Simulation summary

compound & symmetry & case & method & remark & result \\
\hline
D022 vanadium trialuminide & - & (1 0 0) slab, 7.5 Å slab & DFT-LDA & doubtful & WF 4.6 eV \\
Mo2W2TaN5 & #156 & - & DFT-LDA & - & near-Fermi-level density of states (DOS, window half-width ≈ 0.4 eV) 0.474 states/eV per atom \\
NbZr2TiO8 & #47 & - & rSCAN & doubtful: it includes the strain energy of another functional's geometry & ΔHf -3.4 eV per atom \\
CuAu-ordered Ga2PAs & - & neutral hydrogen at an interstitial site (H_i), 32-atom host supercell & DFT (PBE) & doubtful & net magnetic moment of the simulation cell (spin only) 0.243 Bohr magnetons; max. atomic spin moment ms 0.042 Bohr magnetons \\